| crystal | space group | case | theory | ionization energy [eV] |
|---|---|---|---|---|
| cotunnite (PbCl2) | Pnma | (110) surface, 5.4 Å film | DFT (PBEsol) | 6.85 |
| monoclinic La₂ScInO₆ | No. 14 | (0 1 0) face, film 11.3 angstroms in thickness | DFT-LDA | 5.82 |